r²SCAN+D4 predicts that C8H18As2O4 (space group C2/m) (at 1 GPa) has a cell volume per atom of 10 Å3/atom.

MACE-MPA-0+D3(BJ) (machine-learned potential) predicts that the lutetium chromium aluminum oxide LuCr2AlO6 (space group R3, No. 146) has a cell volume per atom of 10 Å3/atom.

DFT-PBEsol gives ordered BeZn0.5Hg2.5S4 (space group C2, No. 5) a cell volume per atom of 21 Å3/atom.

PET-OMAD-S+D3(BJ) (machine-learned potential) gives GaSCl (space group Amm2) (+0.75% biaxial strain in the (001) plane) (remark: doubtful: it relaxed to a cell whose proportions differ from the given one's by over 8%) a cell volume per atom of 24 Å3/atom.